DFT results

DFT-r2SCAN run on KBaNiUO6 (space group P4/nmm) finished: net spin moment = 0.00 μB per atom
r2SCANh run on CaGa25SnAs27 (space group R3m, no. 160) finished: net spin moment = 0.00 μB per atom